{"formula": "freestanding (001)-oriented tetragonal HfO2 (P42/nmc) thin film with a thickness of 4 cation layers", "case": "indexed on a 3.6 × 3.6 × 5.2 Å cell, bare", "xc": "one-shot HSE06 on r2SCAN+rVV10 orbitals and geometries", "remark": "not checked against measurements; it may have no barrier to the lower form; only metastable", "surface energy (mean of both faces) [J/m2]": 1.3, "energy relative to the bulk monoclinic (P21/c) phase [meV per cation]": 679.8}
{"formula": "m-Hf0.5Zr0.5O2 (010) slab in vacuum (P21/c, 2 cation layers)", "case": "Hf and Zr in alternate planes, bare", "xc": "r2SCAN+rVV10", "remark": "not checked against measurements; it may have no barrier to the lower form; only metastable", "surface energy (mean of both faces) [J/m2]": 2.4, "energy relative to the bulk monoclinic (P21/c) phase [meV per cation]": 2005.5, "energy above the lowest structure found for this film [meV per cation]": 1067, "magnitude of the difference between its faces' vacuum levels [eV]": 0.25}
{"formula": "a free-standing (111) film of 5 cation layers cut from polar orthorhombic (Pca21) ZrO2", "case": "polar axis c, in-plane lattice relaxed, with areas as cut, with 1 × (OH⁻ added on the positive face and H⁺ added on the negative face) per 46 Å² cell", "xc": "LDA on r2SCAN+rVV10 geometries", "remark": "not checked against measurements", "surface energy (mean of both faces, relative to the crystal and free H2O at 0 K) [J/m2]": 1.0, "energy relative to the bulk monoclinic (P21/c) phase and free H2O at 0 K [meV per cation]": 312.1, "energy of the crystal that it was cut from relative to the bulk monoclinic (P21/c) phase [meV per cation]": 40.1, "energy change from the bare film (per pair of charges put on the faces, taking up H2O, negative if favorable) [eV]": -2.852}
{"formula": "VSi2", "sg": "P6222", "case": "(0001) surface", "xc": "r2SCAN+rVV10//rev-vdW-DF2", "remark": "not checked against measurements", "surface energy [J/m2]": 2.4}
{"formula": "free-standing (110) film of 7 cation layers cut from zinc blende (F-43m) ZnO", "case": "indexed on a 4.5 × 4.5 × 4.5 Å cell, bare", "xc": "r2SCAN on r2SCAN+rVV10 geometries", "remark": "not checked against measurements", "surface energy (mean of both faces) [J/m2]": 1.2, "energy relative to the bulk wurtzite (P63mc) phase [meV per cation]": 319.0, "energy of the crystal that it was cut from relative to the bulk wurtzite (P63mc) phase [meV per cation]": 17.6, "magnitude of the difference between its faces' vacuum levels [eV]": 0.00}
{"formula": "a free-standing (100) film of 6 cation layers cut from rutile (P42/mnm) TiO2", "case": "at +2% biaxial strain, bare", "xc": "PBEsol on r2SCAN+rVV10 geometries", "remark": "not checked against measurements", "surface energy (mean of both faces, relative to the equally strained crystal) [J/m2]": 0.8, "magnitude of the difference between its faces' vacuum levels [eV]": 0.00}
{"formula": "Ta", "sg": "Im-3m", "case": "(6 5 -1) surface, unreconstructed, vicinal to (110)", "xc": "r2SCAN+rVV10 on rescaled PBEsol geometries", "remark": "not checked against measurements; run without spin, though a magnetic state lies lower", "surface energy [J/m2]": 3.0}
{"formula": "PtAl2", "sg": "Fm-3m", "case": "(100) surface, outer planes as cut: Pt/Al2/Pt/Al2 at depths of 0.0/1.5/3.0/4.4 Å", "xc": "r2SCAN+rVV10//rev-vdW-DF2", "remark": "not checked against measurements", "surface energy (at mid-range chemical potentials) [J/m2]": 2.4}